DFT results

Crystal  System  Method  Remark  O 1s BE shift (initial state only) vs. mean O BE of the defect-free film [eV]  O 1s BE shift (initial state only, same atom, defective minus pristine) [eV]
amorphous 5:1:3 indium-gallium-zinc oxide  O atom (bonded to 2 In and 2 Zn; 3.30 Å from the defect) at an O vacancy (charge +2; the missing O was bonded to 2 In and 1 Zn; nearest metals Zn at 2.2 Å, In at 2.3 Å, In at 2.7 Å, Zn at 3.2 Å and In at 3.3 Å)  r2SCAN meta-GGA  not checked against measurements; a learned potential made the glass; without the cell's charged background, about 0.2 eV higher per unit of positive charge; with the core hole its sign may differ  -0.32  0.09
amorphous InGaZnO4 of low density (5.53 g/cm³)  O atom (bonded to 1 Ga and 3 Zn; 3.95 Å from the defect) at an O vacancy (charge 0; the missing O was bonded to 1 In, 1 Ga and 1 Zn; nearest metals Ga at 1.5 Å, Zn at 1.7 Å, In at 2.1 Å, Ga at 2.8 Å and Ga at 3.3 Å)  r2SCAN meta-GGA  not checked against measurements; a learned potential made the glass; with the core hole its sign may differ  0.10  0.03
amorphous 5:1:6 indium-gallium-zinc oxide  O atom (bonded to 1 In, 1 Ga and 2 Zn; 3.92 Å from the defect) at an O vacancy (charge +2; the missing O was bonded to 2 In and 1 Zn; nearest metals Zn at 2.1 Å, In at 2.4 Å, In at 2.4 Å, Zn at 3.0 Å and In at 3.3 Å)  r2SCAN meta-GGA  not checked against measurements; a learned potential made the glass; includes a lasting rearrangement of the glass; without the cell's charged background, about 0.2 eV higher per unit of positive charge; with the core hole its sign may differ  0.33  -0.03
amorphous 10:1:1 indium-gallium-zinc oxide  O atom (neighbours Zn at 1.94 Å (which has 4 O), In at 2.05 Å (5 O), In at 2.12 Å (6 O); 3.88 Å from the defect) at an O vacancy holding one H (charge -1; as H on metal; the missing O was bonded to 4 In; nearest metals In at 2.2 Å, In at 2.2 Å, In at 2.2 Å, In at 2.3 Å and In at 3.6 Å)  r2SCAN meta-GGA  not checked against measurements; a learned potential made the glass; it may ionize in a larger cell; metals trap two of the electrons, and in HSE06 such forms are almost never as stable as charge +1; without the cell's charged background, about 0.2 eV higher per unit of positive charge; with the core hole its sign may differ  -0.74  -0.84
amorphous 1:3:6 indium-gallium-zinc oxide  O atom (bonded to 1 Ga and 2 Zn; to 1 Ga and 3 Zn without the defect; 2.86 Å from the defect) at an O vacancy holding one H (charge -1; as H on metal; the missing O was bonded to 2 Ga and 2 Zn; nearest metals Ga at 1.3 Å, Zn at 1.8 Å, Zn at 2.0 Å, Zn at 3.1 Å and Ga at 3.6 Å)  r2SCAN meta-GGA  not checked against measurements; a learned potential made the glass; metals trap two of the electrons, and in HSE06 such forms are almost never as stable as charge +1; includes a lasting rearrangement of the glass; without the cell's charged background, about 0.2 eV higher per unit of positive charge; with the core hole its sign may differ  -0.83  -0.34
a-Ga₂O₃  O atom (bonded to 3 Ga; 3.52 Å from the defect) at interstitial H (charge -1; as H on metal; nearest metals Ga at 1.5 Å, Ga at 3.0 Å, Ga at 3.1 Å, Ga at 3.1 Å and Ga at 3.2 Å)  r2SCAN meta-GGA  not checked against measurements; a learned potential made the glass; usually not the lowest form at this charge; without the cell's charged background, about 0.2 eV higher per unit of positive charge; with the core hole its sign may differ  -0.37  -0.56
In-Ga-O in the amorphous phase (In:Ga at. ratio 1:1)  O atom (bonded to 3 Ga; 2.81 Å from the defect) at interstitial H (charge -1; as H on metal; nearest metals Ga at 1.6 Å, Ga at 2.0 Å, Ga at 2.8 Å, In at 3.2 Å and In at 3.2 Å)  r2SCAN meta-GGA  not checked against measurements; a learned potential made the glass; usually not the lowest form at this charge; without the cell's charged background, about 0.2 eV higher per unit of positive charge; with the core hole its sign may differ  -0.33  -0.11
amorphous 3:1:1 indium-gallium-zinc oxide  O atom (bonded to 4 In; 2.96 Å from the defect) at an O vacancy holding two H (charge 0; as two H on metals; the missing O was bonded to 3 In; nearest metals In at 2.0 Å, In at 2.2 Å, In at 2.5 Å, Zn at 2.6 Å and In at 3.6 Å)  r2SCAN meta-GGA  not checked against measurements; a learned potential made the glass; with the core hole its sign may differ  0.33  0.08
In-Zn-O in the amorphous phase (In:Zn at. ratio 1:3)  O atom (bonded to 4 Zn; 3.59 Å from the defect) at an O vacancy holding one H (charge +1; as H on metal; the missing O was bonded to 1 In and 3 Zn; nearest metals Zn at 1.9 Å, Zn at 2.0 Å, In at 2.3 Å, Zn at 2.4 Å and Zn at 3.1 Å)  r2SCAN meta-GGA  not checked against measurements; a learned potential made the glass; without the cell's charged background, about 0.2 eV higher per unit of positive charge; with the core hole its sign may differ  -0.21  0.15
amorphous 2:1:2 indium-gallium-zinc oxide  O atom (bonded to 1 In and 2 Zn; to 1 In and 3 Zn without the defect; 2.51 Å from the defect) at an O vacancy holding one H (charge +1; as H on metal; the missing O was bonded to 3 In and 1 Zn; nearest metals Zn at 1.8 Å, In at 2.2 Å, In at 2.4 Å, In at 2.6 Å and In at 3.2 Å)  r2SCAN meta-GGA  not checked against measurements; a learned potential made the glass; without the cell's charged background, about 0.2 eV higher per unit of positive charge; with the core hole its sign may differ  -0.08  0.17
amorphous In-Zn oxide (In:Zn = 5:1)  O atom (bonded to 4 In; 3.81 Å from the defect) at interstitial H (charge -1; as a hydroxyl; nearest metals In at 2.7 Å, In at 2.8 Å, In at 2.8 Å, In at 2.8 Å and In at 2.9 Å)  r2SCAN meta-GGA  not checked against measurements; a learned potential made the glass; metals trap two of the electrons, and in HSE06 such forms are almost never as stable as charge +1; includes a lasting rearrangement of the glass; without the cell's charged background, about 0.2 eV higher per unit of positive charge; with the core hole its sign may differ  -0.10  -0.15
amorphous 2:1:3 indium-gallium-zinc oxide  O atom (bonded to 2 In and 2 Zn; 3.97 Å from the defect) at an O vacancy (charge 0; the missing O was bonded to 1 In and 2 Zn; nearest metals In at 1.2 Å, Zn at 2.3 Å, Zn at 2.4 Å, In at 3.0 Å and Zn at 3.1 Å)  r2SCAN meta-GGA  not checked against measurements; a learned potential made the glass; includes a lasting rearrangement of the glass; with the core hole its sign may differ  0.23  -0.35